First-principles data

With PBEsol+DMFT at 600 K, we obtain for orthorhombic K1 Mn1 O2 (space group #59) (double counting: following, kelvin: 600) a magnetic-ion contribution to the states at the poorer edge of the DMFT gap (0 if there is no gap or a wide band sets it) of 64 %.
With DFT-r2SCAN, we obtain for tetragonal As2 Li1 Rh4 Sb1 (space group #123) a shear modulus of 45 GPa and a Young's modulus E of 122 GPa.
Calculations on tetragonal Mg3 Ni1 Si2 Y1 (space group #129) with DFT-PBE yield a net spin moment of 0.0 μB/atom.
Calculations on U2WC3 (space group P63/mmc) with DFT-r2SCAN yield a V/N of 13 A^3/atom.
With DFT-r2SCAN, we obtain for tetragonal Co2 Mn1 (space group #139) a ΔHf of -0.1 eV atom⁻¹.
Calculations on orthorhombic strontium chlorate (Sr(ClO3)2) (space group #43) with r2SCAN+rVV10 yield a V/N of 15 A^3/atom.
Calculations on monoclinic In1 Li1 N4 Si2 (space group #7) with DFT-r2SCAN yield a V/N of 11 A^3/atom.
With DFT-r2SCAN, we obtain for rhombohedral potassium hexafluorobismuthate (KBiF6) (space group #148) (spin-paired calculation) a ΔHf of -2.4 eV atom⁻¹.